We ran HSE06 on vanadium on the La site in hexagonal La₂O₃ and found that its d_min(V–O), q = -1 is 2.04 Å, its off-centre displacement of the V atom at charge -1 is 0.11 Å, its d_min(V–O), q = -2 is 2.08 Å, its off-centre displacement of the V atom at charge -2 is 1.08 Å, its d_min(V–O), q = -3 is 2.07 Å and its off-centre displacement of the V atom at charge -3 is 1.08 Å.